DFT results

Within optB88-vdW, AlCl₃ on clean C54-TiSi₂(001) (intact molecule, surface coverage 0.64 nm^-2) (remark: the thin slab distorts; the surface is metastable, as it has a lower form; at best metastable, as a reacted form is lower in r2SCAN+rVV10; a bond of the surface opens) is found to have a closest bonding distance of adsorbate Cl to surface Ti of 2.48 Å.
atomic Cl adsorbed on bare anatase TiO2(101) (coverage 0.86 per nm²) was studied in r²SCAN+rVV10, where its closest bonding distance of adsorbate Cl to surface Ti equals 2.53 Å.
WCl6 adsorbed on bare TiN(100) (coverage 0.86 per nm², intact) was studied in vdW-DF2 (remark: at best metastable, as a reacted form is lower in r2SCAN+rVV10), where its closest bonding distance of adsorbate Cl to surface Ti equals 2.57 Å.